DFT results

α-Al2O3 [R-3c], complex of a N-on-O substitution and H at an interstitial site, charge +1, spin 1/2, about C1 symmetry, nucleus: Al with 5 O at 1.78 to 1.99 Å and 1 N at 2.22 Å, 2.22 Å from the atom with the most spin
functional: HSE06 hybrid DFT
remark: the isotropic part lacks core polarization
aluminum-27 A-tensor principal value closest to zero: -12.4 MHz
intermediate-magnitude principal value of the ²⁷Al hyperfine tensor: -19.8 MHz
largest-magnitude principal component of A(²⁷Al): -20.1 MHz

wurtzite AlN [P6_3mc], complex of an Al monovacancy and a N monovacancy, charge -1, spin 1/2, about Cs symmetry, nucleus: Al with 3 N at 1.82 to 1.84 Å, 3.37 Å from the atom with the most spin
functional: HSE06 hybrid DFT
remark: the isotropic part lacks core polarization
aluminum-27 A-tensor principal value closest to zero: 15.5 MHz
intermediate-magnitude principal value of the ²⁷Al hyperfine tensor: 15.7 MHz
largest-magnitude principal component of A(²⁷Al): 46.3 MHz